Computed values

Q: What does DFT-r2SCAN give for LaIrCu4 (Cmmm)?
A: The reflectivity (450 nm) is 58 %, the reflectivity (550 nm) is 66 %, the reflectivity (633 nm) is 65 % and the reflectivity (650 nm) is 65 %.

Task: estimate the DFT-r2SCAN result for BaCu4SbP2 (P4/mmm).
Answer: reflectivity (450 nm) 27 %, reflectivity (550 nm) 34 %, reflectivity (633 nm) 39 % and reflectivity (650 nm) 40 %

Task: estimate the DFT-r2SCAN result for AgAu3 (P6_3/mmc).
Answer: reflectivity (450 nm) 49 %, reflectivity (550 nm) 64 %, reflectivity (633 nm) 87 % and reflectivity (650 nm) 89 %

Q: What does DFT-r2SCAN give for Hf3Ni2Ir (Cmmm)?
A: The reflectivity (450 nm) is 38 %, the reflectivity (550 nm) is 45 %, the reflectivity (633 nm) is 48 % and the reflectivity (650 nm) is 49 %.